DFT results

When monoclinic Hf3P4 (Pm, no. 6) is calculated with r2SCAN+rVV10, the net magnetic moment is 0.00 μB per atom. We ran r2SCAN meta-GGA on tetragonal RhMn2O6 (P42/mnm, no. 136) and found that its shear modulus is 112 GPa and its Young's modulus is 295 GPa. When monoclinic GaNi2Mn2As (P21/m, no. 11) is calculated with r2SCAN meta-GGA, the gain of a spin spiral over the lowest collinear order is 0.0 meV per magnetic atom, the twist of the spin spiral is 0 ° per nm and the angle from collinear of the spiral's nearest spins that turn is 0.00 °. We ran r2SCAN meta-GGA on triclinic Al3BO6 (P-1, no. 2) and found that its shear modulus is 160 GPa and its Young's modulus is 386 GPa.